Computed values

* tetragonal (P42/nmc) ZrO2 with Ni on 6.25% of the cation sites and compensating vacancies on 3.12% of the O sites, stress-free, one quasi-random Zr30Ni2O62 cell: r²SCAN (remark: not checked against measurements) smallest pseudocubic lattice constant 5.084 Å, length of the middle pseudocubic axis 5.092 Å, longest pseudocubic lattice constant 5.186 Å
* nickel monoboride (Cmcm): RPBE a-axis length 2.974 Å, b-axis length 7.411 Å, c 3.0002 Å [expt.: a = 2.93 Å (oC8, on the paper's own axes)]
* gas-phase reaction CH2CHCHCCH2 → CH2CHCHCCH + H: PBE0-D3(BJ) ΔH_298K of reaction 341.5 kJ mol⁻¹, entropy change of the reaction at 298 K and 1 bar 118 J/(mol K)
* monoclinic hafnium dioxide (P21/c), phosphorus atom occupying an oxygen lattice site, on the O site with 3 Hf neighbours at a mean 2.08 Å, net spin 0 μB at charge +5 and 1 μB at charge +4, in a metastable form at charge +4: r²SCAN (remark: it has rearranged away from the named sites; one charge is never the lowest (negative U); the host also self-traps holes; such energies were too low in their lab check) vertical photoionization energy for hole emission from charge state +5 3.47 eV
* gaseous LaH(NHMe)2, name: hydridobis(methylamido)lanthanum: ωB97M-V//ωB97X-D3(BJ) contribution of nitrogen 2p atomic orbitals to the molecular orbital that loses an electron on vertical ionization 79 %, contribution of hydrogen 1s atomic orbitals to the molecular orbital that loses an electron on vertical ionization 10 %, contribution of lanthanum 5d atomic orbitals to the molecular orbital that loses an electron on vertical ionization 7 %, root-mean-square radius of the orbital emptied on vertical ionisation 1.7 Å
* low-density amorphous InGaZnO4 (5.53 g/cm³), O atom (bonded to 1 In, 1 Ga and 2 Zn; to 1 Ga and 2 Zn without the defect; 3.70 Å from the defect) at an O vacancy (charge +2; the missing O was bonded to 2 In and 2 Zn; nearest metals In at 2.0 Å, Zn at 2.5 Å, In at 2.6 Å, Zn at 3.1 Å and Zn at 3.3 Å): LAK on r2SCAN geometries (remark: such values missed their lab check; a learned potential made the glass; includes a lasting rearrangement of the glass; the sign means little, as η is near 1) electric quadrupole coupling constant C_Q of the O-17 nucleus -2.82 MHz
* fcc Ir (Fm-3m): r²SCAN (remark: not checked against measurements) Drude plasma frequency squared, (ħω_p,D)² 116 eV²
* clean (110) surface of tungsten, Sn atom (in C4H12N2Sn; bonded to 2 N, and to 4 W of the surface) of reacted Sn(NMe2)4 (split into C4H12N2Sn (on W) and 2 × C2H6N (on W)), coverage 0.88 per nm²: PBEsol ΔSCF on r2SCAN+rVV10 geometries (remark: not checked against measurements; other products may be lower) core-level Sn 3d5/2 binding-energy shift (relative to Sn bonded to 4 N in gaseous Sn(NMe2)4, after adding the adsorbate-free surface's work function) -1.25 eV
* gas-phase DEA reaction H3PO3 + e⁻ → PO(OH)2⁻ + H, parent molecule: phosphonic acid: CCSD(T)//ωB97X-D3(BJ) (remark: not checked against measurements) thermodynamic threshold (T = 0 K) 1.56 eV
* amorphous In-Ga-Zn oxide (In:Ga:Zn = 4:1:1), Ga atom (bonded to 5 O; 3.84 Å from the defect) at an O vacancy holding two H (charge 0; as two H on metals; the missing O was bonded to 2 In, 1 Ga and 1 Zn; nearest metals Ga at 2.0 Å, In at 2.4 Å, Zn at 2.4 Å, In at 2.5 Å and In at 3.2 Å): r²SCAN (remark: not checked against measurements; a learned potential made the glass; with the core hole its sign may differ) initial-state Ga 1s core-level shift (CLS) from the mean Ga binding energy in the defect-free film -0.07 eV, initial-state Ga 1s core-level shift (CLS) from the same atom's binding energy in the pristine structure 0.01 eV
* amorphous indium gallium oxide with an atomic In:Ga ratio of 1:2, O atom (bonded to 2 In and 1 Ga; to 2 In and 2 Ga without the defect; 2.21 Å from the defect) at an O vacancy (charge +2; the missing O was bonded to 1 In and 2 Ga; nearest metals Ga at 1.8 Å, Ga at 2.2 Å, In at 2.7 Å, Ga at 3.5 Å and Ga at 3.5 Å): HSE06 on r2SCAN geometries (remark: such values missed their lab check; a learned potential made the glass; includes a lasting rearrangement of the glass) electric quadrupole coupling constant C_Q of the O-17 nucleus -4.52 MHz
* [Ru(HO2)(OH)(H2O)4]2+ in water, octahedral, triplet, ligand bound by 1 O, protonated at O; ligand, in any protonation state: peroxide: ωB97M-V/SMD//B3LYP-D4 with no outer waters HOMO level -10.333 eV, LUMO energy level (E_LUMO, potentially a diffuse state) -2.096 eV, solvation free energy (continuum model) -974.3 kJ mol⁻¹, electric dipole moment with respect to the center of mass 7.85 D